Calculated properties

Calculations on AlGa3In2N6 (Pm, no. 6) with GGA-PBE yield a lattice constant a of 5.735 Å, a lattice constant b of 3.312 Å, a lattice constant c of 8.191 Å, a density of 5.870 g/cm³, a mean distance to the nearest neighbour of 1.978 Å and a β of the conventional cell of 90.03 °.

With r²SCAN, we obtain for B19 WIr (Pmma) (+2.25% shear strain between [001] and [010]) a mean distance to the nearest neighbour of 2.722 Å, a shortest distance from W to its first shell of neighbours of 2.722 Å and a longest distance from W to its first shell of neighbours of 2.834 Å.

Calculations on GaScGeSiO7 (P1, no. 1) (-2% biaxial strain in the (001) plane) with r²SCAN yield a mean electron effective mass of 0.49 m_e.

Calculations on RuZrBa2O6 (P4/mmm, no. 123) with GGA-PBEsol (remark: not the ground state) yield a density of states within about 0.2 eV of the Fermi level of 0.444 states/eV per atom and a spin polarisation near the Fermi level of 7.21 %.

Calculations on Ag3Ni (P4/mmm, no. 123) with EAM (force field) yield a volume of 16 Å³/atom.

With GGA-PBE, we obtain for hexagonal GaN a hole mass (harmonic mean over directions) of 0.382 m_e. Experiment gives it a hole mass of 0.6 m_e (300 K).

With r²SCAN, we obtain for NaCl-type CsCl a lattice constant a of 7.005 Å, a density of 3.253 g/cm³ and a mean distance to the nearest neighbour of 3.502 Å. Experiment gives it a = 7.11 Å (β (B1, rock-salt), high-temperature phase, above 730 K) and a density of 3.23 g/cm³ (halite type, high-temperature phase).

Calculations on V2InTlO6 (R-3, no. 148) (R-3 order with 100% unlike pairs) with GGA-PBE yield an energy relative to the R3 order of 9.951 meV/atom.

Calculations on Sn3TiO8 (I-42m, no. 121) with GW (G₀W₀@PBE) yield a calculated band gap of 2.6 eV.

With PBE+D3(BJ), we obtain for MoWS4 (P-6m2, no. 187) a volume of 17 Å³/atom.

Calculations on Sc3InN4 (Pmm2, no. 25) (+2% biaxial strain in the (001) plane) with GLLB-SC yield a calculated smallest direct gap of 2.671 eV.

With GGA-PBEsol, we obtain for HgZn3S4 (P-4m2) (+2.4% biaxial strain in the (001) plane) a lowest optical phonon at the zone centre (negative if imaginary) of 35.98 cm⁻¹.

Calculations on Ga5InP3As3 (P3m1, no. 156) with PET-OMat-S+D3(BJ) (machine-learned potential) yield a lowest optical phonon at the zone centre (negative if imaginary) of 36.10 cm⁻¹.

Calculations on GaInN2 (P-4m2, no. 115) (+1.5% uniaxial strain along [001]) with LDA yield a lowest optical phonon at the zone centre (negative if imaginary) of 145.6 cm⁻¹.

With rSCAN, we obtain for a sheet of AlAs an ionization energy of 5.5 eV.

With WC, we obtain for BaS2 (C2/c, no. 15) (+3% biaxial strain in the (001) plane) a calculated smallest direct gap of 1.480 eV.

Calculations on alpha-KHF2 (I4/mcm, no. 140) (-0.75% uniaxial strain along [100]) with GGA-PBE yield a lowest optical phonon at the zone centre (negative if imaginary) of 101.6 cm⁻¹, a mean electronic relative permittivity of 1.876 and a long-wavelength refractive index (mean over directions) of 1.370. As measured, unstrained KHF2 (I4/mcm) has a refractive index of 1.354 (single crystal, at 589 nm, in the basal plane).

With GGA-PBEsol, we obtain for Sn6SiC5 (Cm, no. 8) a density of states within about 0.4 eV of the Fermi level of 0.258 states/eV per atom.

Calculations on PtCoFe2 (Pmmm, no. 47) with GGA-PBEsol yield a density of states at the Fermi level of 1.032 states/eV per atom, a mean Fermi velocity of 3.089 10⁵ m/s, a spin polarisation near the Fermi level of -54.59 % and a largest spin moment on one atom of 2.634 μB.

Calculations on fluorite CdF2 (-3.6% biaxial strain in the (001) plane) with r2SCAN+D4 yield a static dielectric constant of 7. Measurements on unstrained CdF2 (fluorite, Fm-3m) find a static permittivity of 8.49 (298 K).

Calculations on Bi2FeAlO6 (C2/m) with SevenNet-0 (machine-learned potential) yield a bulk modulus of 119 GPa.

Calculations on MoCo2Al (Fm-3m) with MACE-MPA-0 (machine-learned potential) yield a lowest optical phonon at the zone centre (negative if imaginary) of 141.1 cm⁻¹.

With AM05, we obtain for Cu2PbS2 (I4/mmm, no. 139) a volume of 17 Å³/atom.

Calculations on TiInSrO4 (I4mm, no. 107) (at 5 GPa) with TPSS yield a density of states within about 0.2 eV of the Fermi level of 0.270 states/eV per atom.